Simulation summary

compound  system  functional  remark  quadrupole coupling C_Q of ¹⁷O [MHz]
amorphous In-Ga oxide (In:Ga = 2:1)  O atom (bonded to 1 In and 2 Ga; to 2 In and 2 Ga without the defect; 2.61 Å from the defect) at interstitial H (charge -1; as a hydroxyl; nearest metals In at 2.6 Å, In at 2.6 Å, In at 2.6 Å, Ga at 2.8 Å and In at 2.9 Å)  HSE06 on r²SCAN geometries  such values missed their lab check; a learned potential made the glass; it may ionize in a larger cell; metals trap two of the electrons, and in HSE06 such forms are almost never as stable as charge +1  5.37